Calculated properties

r²SCAN+rVV10 predicts that a bilayer of H-WSTe (Te-W-S from the bottom) on WSe2 with its upper layer shifted 5/6 of the cell's long diagonal from AbA AbA stacking (sites lettered from the bottom, anions in capitals, strained to a common lattice, AbA BcB is at 1/3) (remark: not checked against measurements) has an energy relative to AbA BcB stacking of 36.11 meV per unit cell, an interlayer spacing between the facing atomic planes of 3.810 Å and an electrostatic potential step (vacuum above minus below) of -1387.9 mV. r²SCAN+rVV10 predicts that a parallel bilayer of H-MoTe2 in AbA AbA stacking (biaxial strain of +4%, stacking sequence read from the bottom up, capital letters denote anions) (remark: not checked against measurements) has an energy relative to AbA BcB stacking of 98.84 meV per unit cell and an interlayer spacing between the facing atomic planes of 4.262 Å. r²SCAN+rVV10 gives a parallel bilayer of WSe2 with its upper layer shifted 1/6 of the cell's long diagonal from AbA AbA stacking (at +4% biaxial strain, sites lettered from the bottom, anions in capitals, AbA BcB is at 1/3) (remark: not checked against measurements) an energy relative to AbA BcB stacking of 51.09 meV per unit cell, an interlayer spacing between the facing atomic planes of 3.608 Å and an electrostatic potential step (vacuum above minus below) of -9.8 mV. RPA@PBEsol on r²SCAN+rVV10 geometries predicts that a MoSSe/WSe₂ heterobilayer with AbA CaC stacking (MoSSe on top, S-Mo-Se from bottom to top) (stacking notation starts at the bottom, capitals mark anions, common in-plane lattice imposed on the layers) (remark: not checked against measurements; sensitive to the layer spacing, which this method didn't relax) has an energy relative to AbA BcB stacking of 12.22 meV per unit cell. optB86b-vdW gives a bilayer of WSSe (S-W-Se from the bottom) in AbA AbA stacking (sites lettered from the bottom, anions in capitals) (remark: not checked against measurements; sensitive to the choice of valence shells) an energy relative to AbA BcB stacking of 71.63 meV per unit cell and an interlayer spacing between the facing atomic planes of 3.718 Å. LDA predicts that an AbA-CaC-stacked bilayer of Janus H-MoSTe (S-Mo-Te, bottom to top) on WSe₂ (stacking notation starts at the bottom, capitals mark anions, common in-plane lattice imposed on the layers) (remark: not checked against measurements) has an energy relative to AbA BcB stacking of 14.08 meV per unit cell, an interlayer spacing between the facing atomic planes of 2.953 Å, an electrostatic potential step (vacuum above minus below) of 1378.6 mV, an interlayer shear mode of rigid layers of 17.1 cm-1 and an interlayer breathing mode of rigid layers of 29.1 cm-1.